bare Ir(111), H2 adsorbed, 1.02 nm² cell by transition-state theory on r²SCAN+rVV10 -> lg(A/s⁻¹) for desorption of the undissociated molecule, T = 250 °C 11.0, log10 of the molecular desorption rate constant in s⁻¹ at 150 °C 11.4, log10 of the molecular desorption rate constant in s⁻¹ at 250 °C 11.3, log10 of the molecular desorption rate constant in s⁻¹ at 350 °C 11.3, log10 of the molecular desorption rate constant in s⁻¹ at 450 °C 11.2
a-TiO₂ with a surface OH coverage of 4.1 per nm², bis(ethylcyclopentadienyl)ruthenium adsorbed on a full inhibitor layer of butylphosphonic acid (bound by BuPO3H2 + OH* → PC4H10O3* + H2O; 3.4 per nm²), less one molecule per cell,, slab cell with a surface area of 1.46 nm² by transition-state theory on r²SCAN+rVV10 (remark: not checked against measurements; one patch of a glass that a learned potential made; the reference layer relaxed to a lower form; with estimated vibrations) -> lg(A/s⁻¹) for desorption of the undissociated molecule, T = 250 °C 18.2
bare W(110), H2 adsorbed on a full inhibitor layer of trimethoxy(propyl)silane (bound by Si(nPr)(OMe)3 → SiC5H13O2* + CH2O* + ½ H2; 2.0 per nm²), 1.48 nm² cell by transition-state theory on r²SCAN+rVV10 (remark: this method missed its lab check on layers' densities and losses; the reference surface relaxed to a lower form) -> lg(A/s⁻¹) for desorption of the undissociated molecule, T = 250 °C 11.6, log10 of the molecular desorption rate constant in s⁻¹ at 150 °C 12.1, log10 of the molecular desorption rate constant in s⁻¹ at 250 °C 12.0, log10 of the molecular desorption rate constant in s⁻¹ at 350 °C 12.0, log10 of the molecular desorption rate constant in s⁻¹ at 450 °C 11.9
clean Mo(110), H2 adsorbed on a full inhibitor layer of aniline (bound by aniline → C6H6N* + ½ H2; 2.6 per nm²), slab cell with a surface area of 1.54 nm² by transition-state theory on r²SCAN+rVV10 (remark: this method missed its lab check on layers' densities and losses) -> lg(A/s⁻¹) for desorption of the undissociated molecule, T = 250 °C 12.3, log10 of the molecular desorption rate constant in s⁻¹ at 150 °C 12.6, log10 of the molecular desorption rate constant in s⁻¹ at 250 °C 12.6, log10 of the molecular desorption rate constant in s⁻¹ at 350 °C 12.5, log10 of the molecular desorption rate constant in s⁻¹ at 450 °C 12.4
bare Ru(0001), RuO4 adsorbed on a full inhibitor layer of benzaldehyde (bound by benzaldehyde → C7H5O* + ½ H2; 2.5 per nm²), 1.57 nm² cell by transition-state theory on r²SCAN+rVV10 (remark: not checked against measurements; with estimated vibrations) -> lg(A/s⁻¹) for desorption of the undissociated molecule, T = 250 °C 17.7
methylated amorphous SiO2 (a model of SiOCH), with 2.8 Si-CH3 and 1.4 OH per nm², H2 adsorbed on a full inhibitor layer of bis(dimethylamino)dimethylsilane (bound by SiMe2(NMe2)2 + H* → SiC4H12N* + C2H7N; 0.7 per nm²), 1.45 nm² cell by transition-state theory on r²SCAN+rVV10 (remark: this method missed its lab check on layers' densities and losses; one patch of a glass that a learned potential made; the slab may have a lower form) -> lg(A/s⁻¹) for desorption of the undissociated molecule, T = 250 °C 12.5, log10 of the molecular desorption rate constant in s⁻¹ at 150 °C 12.9, log10 of the molecular desorption rate constant in s⁻¹ at 250 °C 12.9, log10 of the molecular desorption rate constant in s⁻¹ at 350 °C 12.8, log10 of the molecular desorption rate constant in s⁻¹ at 450 °C 12.7
clean Cu(111), H2 adsorbed on a full inhibitor layer of ethanethiol (bound by EtSH → C2H5S* + ½ H2; 6.1 per nm²), slab cell with a surface area of 1.48 nm² by transition-state theory on r²SCAN+rVV10 (remark: this method missed its lab check on layers' densities and losses) -> lg(A/s⁻¹) for desorption of the undissociated molecule, T = 250 °C 11.0, log10 of the molecular desorption rate constant in s⁻¹ at 150 °C 11.7, log10 of the molecular desorption rate constant in s⁻¹ at 250 °C 11.6, log10 of the molecular desorption rate constant in s⁻¹ at 350 °C 11.5, log10 of the molecular desorption rate constant in s⁻¹ at 450 °C 11.4
hydroxylated monoclinic ZrO₂(-111) with 4.5 bridging OH nm⁻², H2 adsorbed on a full inhibitor layer of butylphosphonic acid (bound by BuPO3H2 + OH* → PC4H10O3* + H2O; 4.5 per nm²), slab cell with a surface area of 1.33 nm² by transition-state theory on r²SCAN+rVV10 (remark: this method missed its lab check on layers' densities and losses; the reference surface relaxed to a lower form) -> lg(A/s⁻¹) for desorption of the undissociated molecule, T = 250 °C 11.6, log10 of the molecular desorption rate constant in s⁻¹ at 150 °C 12.0, log10 of the molecular desorption rate constant in s⁻¹ at 250 °C 12.0, log10 of the molecular desorption rate constant in s⁻¹ at 350 °C 11.9, log10 of the molecular desorption rate constant in s⁻¹ at 450 °C 11.8
β-Si3N4(0001) with 6.0 OH and 6.0 NH per nm², carrying the product of O-H* + MoCl5 → O-MoCl4* + HCl, H2 adsorbed, 1.50 nm² cell by transition-state theory on r²SCAN+rVV10 (remark: not checked against measurements; the precursor's own reaction is doubtful; the slab has a lower form) -> lg(A/s⁻¹) for desorption of the undissociated molecule, T = 250 °C 11.6, log10 of the molecular desorption rate constant in s⁻¹ at 150 °C 12.3, log10 of the molecular desorption rate constant in s⁻¹ at 250 °C 12.2, log10 of the molecular desorption rate constant in s⁻¹ at 350 °C 12.1, log10 of the molecular desorption rate constant in s⁻¹ at 450 °C 12.0
amorphous HfO₂ slab (OH density 6.7 nm⁻²) after MoOCl₄ → MoOCl₃(ads) + Cl(ads), H2 adsorbed, slab cell with a surface area of 1.19 nm² by transition-state theory on r²SCAN+rVV10 (remark: not checked against measurements; one patch of a glass that a learned potential made; the precursor's own reaction is doubtful; the reference surface relaxed to a lower form) -> lg(A/s⁻¹) for desorption of the undissociated molecule, T = 250 °C 11.3, log10 of the molecular desorption rate constant in s⁻¹ at 150 °C 12.0, log10 of the molecular desorption rate constant in s⁻¹ at 250 °C 11.9, log10 of the molecular desorption rate constant in s⁻¹ at 350 °C 11.8, log10 of the molecular desorption rate constant in s⁻¹ at 450 °C 11.7
Cu2O(100) with 5.6 bridging OH per nm² (a model of copper's native oxide), carrying the product of RuCp2 → C10H9Ru* + H* (by C-H scission, and then H2O leaves to the gas, taking the surface's OH with it), H2 adsorbed, slab cell with a surface area of 1.43 nm² by transition-state theory on r²SCAN+rVV10 (remark: not checked against measurements; the precursor's own reaction is doubtful) -> lg(A/s⁻¹) for desorption of the undissociated molecule, T = 250 °C 12.6, log10 of the molecular desorption rate constant in s⁻¹ at 150 °C 12.8, log10 of the molecular desorption rate constant in s⁻¹ at 250 °C 12.7, log10 of the molecular desorption rate constant in s⁻¹ at 350 °C 12.7, log10 of the molecular desorption rate constant in s⁻¹ at 450 °C 12.7